Formula; Symmetry; Theory; Remark; Zr2VCo3–Zr2VCu3 mixing energy (R-3m endmembers as reference) [meV per atom]
Zr-V-Co-Cu compound Zr2VCo2Cu; C2/m; PBEsol+SOC; doubtful: it includes the strain energy of another functional's geometry; 20.34